r2SCAN run on BaAgIn2Ga (I4mm) finished: interband ε2 (3 eV) = 13, interband ε2 (5 eV) = 3.8
r2SCAN run on Sc2Co3Cu (No. 166) finished: plasma frequency = 3.75 eV, rms Fermi velocity = 3.71 ×10⁵ m/s, resistivity times mean free path = 13.9 ×10⁻¹⁶ Ω m², lowest plasma frequency = 3.72 eV, highest plasma frequency = 3.79 eV, resistivity times mean free path along best axis = 13.7 ×10⁻¹⁶ Ω m²
HSE06 run on K2Fe(AsO4)2 (No. 147) finished: sizes of the largest moments within atomic spheres (Fe) = 3.46 μB
r2SCAN run on RuIr5 (No. 65) finished: unscreened plasma energy of free electrons = 9.35 eV, least unscreened plasma energy over polarisations = 8.70 eV, lowest plasmon = 20.12 eV, plasmonic quality −ε1/ε2 at 633 nm = 0.59, sunlight absorbed by an opaque piece = 20 %, daylight through a 10 nm film = 9 %
r2SCAN run on Tl4CdV5O15Cl (No. 75) finished: electron density of states mass = 9.6 m_e, effective density of conduction states at 300 K = 7.5e+20 per cm³, distance to the next conduction band = 1.03 eV, hole mass = 2.5 m_e, hole density of states mass = 4.8 m_e, effective density of valence states at 300 K = 2.6e+20 per cm³
r²SCAN+U run on BaZnCoF6 (No. 15) finished: magnetisation = 0.25 T
r2SCAN run on NbMnRuSn (No. 216) finished: sizes of spin moments (with spin-orbit coupling, Mn) = 3.46 μB, sizes of spin moments (with spin-orbit coupling, Ru) = 0.17 μB
r2SCAN run on MgZr3Ir4 (No. 166) finished: absorption of a small sphere in water (400 to 700 nm) = 13 μm²/μm³, absorption of a small sphere in water (700 to 1350 nm) = 7.1 μm²/μm³